| Crystal | System | Functional | Remark | Ratio of reverse rate constants for H and D, kr(H)/kr(D), at 125 °C | Ratio of reverse rate constants for H and D, kr(H)/kr(D), at 400 °C |
|---|---|---|---|---|---|
| N vacancy near the heterointerface of Al0.5Ga0.5N grown pseudomorphically on GaN(0001) | 1.0 Å into the Al0.5Ga0.5N from interface 1, the Ga face, (0001), of GaN against Al0.5Ga0.5N, total charge +2, reaction: H in the N vacancy → the vacancy + H on a nearby anion | r2SCAN + harmonic transition-state theory | one path at one site in one model; the products have a lower arrangement; only H's modes are counted; no tunnelling; not checked against measurements | 3.9 | 2.3 |
| C dangling bond back-bonded to three Si atoms near the Al2O3/4H-SiC(0001) interface | 0.9 Å into the 4H-SiC from interface 2, the C face, (000-1), of 4H-SiC against Al2O3, total charge +1, reaction: C-H → bare C + H in a nearby bond | r2SCAN + harmonic transition-state theory | one path at one site in one model; the bonds that change differ from those named; only H's modes are counted; no tunnelling; the same calculation in HSE06 missed its lab check | 3.2 | 2.1 |
| dangling bond of As3≡Ga• type near the In0.5Ga0.5As(110)/Al2O3 interface | 1.2 Å into the In0.5Ga0.5As from interface 1, the upper (110) face of In0.5Ga0.5As against Al2O3, total charge +1, reaction: Ga-H → bare Ga + H in a nearby bond | r2SCAN + harmonic transition-state theory | one path at one site in one model; the bonds that change differ from those named; only H's modes are counted; no tunnelling; not checked against measurements | 2.0 | 1.7 |
| Si(001)/SiO2 interface, model 2 | Si dangling bond (backed by three Si, a model of the Pb1 centre) near the interface, 1.1 Å into the Si from interface 2, total charge +1, reaction: Si-H → H in one of that atom's back bonds | r2SCAN + harmonic transition-state theory | one path at one site in one model; only H's modes are counted; no tunnelling; the same calculation in HSE06 missed its lab check | 1.6 | 1.5 |